First-principles data

| compound | space group | case | method | remark | highest-frequency Γ mode without LO–TO splitting [1/cm] |
|---|---|---|---|---|---|
| L12 TaRh3 | - | uniaxial strain ε = +1.2% along [001] | HISS+SOC | without LO-TO splitting | 255 |
| In5AlAs2Sb4 | P3m1 | - | MACE-MPA-0 (machine-learned potential) | without LO-TO splitting | 289 |
| BeHg2ZnTe4 | R3m, rhombohedral | under biaxial strain of +2.4% in the (10-10) plane | MACE-MPA-0 (machine-learned potential) | without LO-TO splitting | 443 |
| SrGa3Al4 | P4/mmm, tetragonal | - | HSE12 | without LO-TO splitting | 329 |